Simulation summary

## Hf2TiO6 (#136)
r2SCANh results
remark: without LO-TO splitting
highest-frequency Γ mode without LO–TO splitting: 818 1/cm

## CaCuGe2O6 (#15)
r2SCAN+U results
remark: without LO-TO splitting
highest-frequency Γ mode without LO–TO splitting: 844 1/cm

## Dy3GaO6 (Cmc21)
r2SCAN+rVV10 results
remark: without LO-TO splitting
highest-frequency Γ mode without LO–TO splitting: 677 1/cm

## ordered Mg0.5Hg0.5GeP2 (#82)
r2SCANh results
remark: without LO-TO splitting
highest-frequency Γ mode without LO–TO splitting: 393 1/cm

## ZnAl10O16 (#160)
r²SCAN results
remark: without LO-TO splitting
highest-frequency Γ mode without LO–TO splitting: 891 1/cm

## ScO2 (#12)
r²SCAN results
remark: without LO-TO splitting
highest-frequency Γ mode without LO–TO splitting: 963 1/cm

## SrCaGa4O8 (P21)
r²SCAN results
remark: without LO-TO splitting
highest-frequency Γ mode without LO–TO splitting: 783 1/cm

## TaO(PO4) (#85)
r²SCAN results
remark: without LO-TO splitting
highest-frequency Γ mode without LO–TO splitting: 1181 1/cm